Calculated properties

Q: What does r2SCAN meta-GGA give for NbAl (P21/m)?
A: The ⟨d⟩ from the Nb site to its 12 NNs is 2.893 Å.